clean (110) facet of RuAl, ordered monolayer of the thiol C12H23F3S (R-SH → RS* + ½ H2, R = 12,12,12-trifluorododecyl), grafting density 3.19 molecules/nm², 2 per simulation cell by BEEF-vdW on rev-vdW-DF2 geometries (remark: this kind of calculation missed its lab check; r2SCAN+rVV10's magnetism here may be an artefact; such changes were mostly too negative) -> WF shift vs. uncoated substrate 0.00 eV
unmodified rhodium (111), ordered monolayer of the carboxylic acid C5H10O2 (R-COOH → RCOO* + ½ H2, R = butyl), grafting density 4.02 molecules/nm², 1 per simulation cell by r²SCAN+rVV10 on rev-vdW-DF2 geometries (remark: this kind of calculation missed its lab check; such changes were mostly too negative) -> WF shift vs. uncoated substrate -1.52 eV
bare tetragonal SrTiO3(001), TiO2-ended, ordered monolayer of the thiol C10H5F17S (R-SH → RS* + H*, R = 1H,1H,2H,2H-perfluorodecyl, H* on a surface anion), grafting density 3.3 molecules/nm², 1 per simulation cell by BEEF-vdW on rev-vdW-DF2 geometries (remark: this kind of calculation missed its lab check; such changes were mostly too negative) -> change in work function after coating, taken as the vacuum-level step with band bending neglected 1.25 eV